Calculated properties

We ran WC on Y2BiC2 (space group I4/mmm) and found that its electronic DOS in a window of about ±0.2 eV centered on the Fermi energy is 0.307 states/eV per atom.

We ran HSE06 hybrid DFT on Ba$_3$Fe$_2$NbS$_9$ (space group P$\bar{3}$m1, No. 164) (external pressure of 2 GPa) and found that its electronic DOS in a window of about ±0.4 eV centered on the Fermi energy is 0.262 states/eV per atom, its spin polarization P close to the Fermi level is 5.32 % and its max. atomic spin moment m$_s$ is 3.907 Bohr magnetons.